DFT results

At the r2SCAN+U level, NiCrO4·H2O (C2/c, no. 15) shows an average spin moment per Ni atom including induced moments of 2 μB.

At the r2SCAN+U level, MgV3(SO4)6 (P1, no. 1) shows a net magnetization of 0.15 Bohr magnetons per atom.

According to r2SCAN, MgAu2Al2 (Pmmn, no. 59) has a DOS(EF) (with SOC) of 0.28 per eV per atom.

At the r2SCAN level, CePaCo2P2 (P-3m1, no. 164) shows an occupied Pa 5f band center relative to the Fermi level of -1.39 eV, a Co 3d electron count per atom (filled states) of 7.9, an occupied Co 3d band center relative to the Fermi level of -1.83 eV, a P 3p electron count per atom (filled states) of 3.6 and an occupied P 3p band center relative to the Fermi level of -3.83 eV.

At the r2SCAN level, IrPdSi2 (Pmc21, no. 26) shows a mean Bader basin volume V_Bader of Ir of 19.7 Å3, a mean Bader basin volume V_Bader of Pd of 16.8 Å3 and a mean Bader basin volume V_Bader of Si of 10.7 Å3.

According to r2SCAN+rVV10, Cs2ScPuBr6 (Fm-3m) has a μ_Sc of 0.63 μB and a μ_Pu of 5.43 μB.

According to r2SCAN+rVV10, Tl4Dy3YS8 (R-3m, no. 166) has a hole effective mass in the ab plane of 0.60 m_e and a c-axis hole mass mh,c of 0.20 m_e.

According to r2SCAN, ScP5 (P21/m, no. 11) has an elastic stiffness C11 of 137 GPa, an elastic stiffness C12 of 32.0 GPa, an elastic stiffness C13 of 26.3 GPa, an elastic stiffness C22 of 187 GPa, an elastic stiffness C23 of 32.2 GPa and an elastic stiffness C33 of 159 GPa.

According to GW (G0W0@r2SCAN), CaNb2O3(PO4)2 (C2/c) has a calculated smallest direct gap of 4.85 eV, a Z_VBM of 0.75, a CBM quasiparticle weight Z of 0.78, a calculated band gap including spin-orbit coupling of 4.82 eV and a calculated smallest direct gap including spin–orbit coupling (SOC) of 4.84 eV.

According to r2SCAN, Cu5Te2S2 (C2/m, no. 12) has a DOS at EF of 0.41 per eV per atom.

According to r2SCAN, K3Sr2PuO6 (C2/m, no. 12) has a VB1–VB2 splitting in the spin channel of the VBM of 0.00 eV.

At the r2SCAN+U level, CoV2F9 (C2, no. 5) shows a V/N of 14.4 Å³/atom.